Q: What does DFT-r2SCAN give for a 6H-BaFeO3(10-10) slab [P63/mmc]?
A: The surface energy is 1.1 J/m².

Task: estimate the DFT-r2SCAN result for a Hf15SiO32(1 0 -1) slab [P1].
Answer: surface energy 1.4 J/m²

Q: What does DFT-r2SCAN give for the (031) surface of Gd3Os [Pnma]?
A: The surface energy is 1.0 J/m².

Task: estimate the DFT-PBEsol result for a Zr3NiO(0 1 1) slab [Cmcm] (non-spin-polarized).
Answer: surface energy 2.0 J/m²

Task: estimate the r2SCAN+U result for a NiMnSc2O6(0 1 0) slab [P21/c].
Answer: surface energy 1.7 J/m²

Task: estimate the DFT-r2SCAN result for the (103) surface of CuHgTe2 [I-42d].
Answer: surface energy 0.3 J/m²

Q: What does DFT-r2SCAN give for a Mn2Al3Si2(1 1 1) slab [Cm]?
A: The surface energy is 1.3 J/m².

Q: What does DFT-r2SCAN give for a CaHoV2O6(0 1 1) slab [Pc]?
A: The surface energy is 1.4 J/m².

Task: estimate the DFT-r2SCAN result for the (110) surface of Rb2Pb2O3 [I213] (remark: may be polar).
Answer: surface energy 0.5 J/m²

Q: What does r2SCAN+rVV10 give for a Ba2Bi2O2Te3(2 0 -1) slab [C2/m]?
A: The surface energy is 0.3 J/m².

Task: estimate the r2SCAN+U result for a Mg2MnF6(10-12) slab [P-31m].
Answer: surface energy 0.8 J/m²

Task: estimate the DFT-r2SCAN result for the (103) surface of LaPdPtGa2 [P4/nmm].
Answer: surface energy 1.2 J/m²